DFT results

crystal; space group; method; formation energy from the elements [eV/atom]; measured
monoclinic Cd4SrRb4O7; #15; DFT (r2SCAN); -1.5; -
rhombohedral TeSe2; #166; optB86b-vdW; 0.0; -
V3Sn; Cmcm; DFT (r2SCAN); -0.1; V3Sn (cubic, Pm-3n): formation enthalpy = -66.9 kJ/mol (298 K)
trigonal Ga2S; #164; r2SCAN+rVV10; -0.3; -
monoclinic TiY2SiO7; #4; DFT (r2SCAN); -3.5; -
hexagonal CrV3P4; #187; DFT (r2SCAN); -0.7; -
hexagonal AgBaGe; #187; DFT (r2SCAN); -0.4; -
Na6MgCH4I8; Pmm2; DFT (r2SCAN); -1.1; -
Au2Al6Si; P-62m; DFT-PBEsol; -0.2; -
trigonal NiLi2At6; #162; DFT (r2SCAN); -0.5; -
BaN; C2/m; r2SCAN+D3; -0.7; -
rock salt MgS; -; DFT (r2SCAN); -1.7; formation enthalpy = -347.2 kJ/mol (rocksalt, 298 K)
NbSCl; Pmmn; vdW-DF3-opt2; -1.3; -
trigonal Cd3BaTe4; #152; r2SCAN+rVV10; -0.7; -
tetragonal CaS2; #140; r2SCAN+D3; -1.6; -
Mg(SCN)2; Pnnm; DFT (r2SCAN); -0.2; -